Calculated properties

At the rVV10 level, a free-standing 2D crystal of orthorhombic AuHO2 (space group Pmn21, #31) (2 monolayers) shows an ionization potential of 6.7 eV.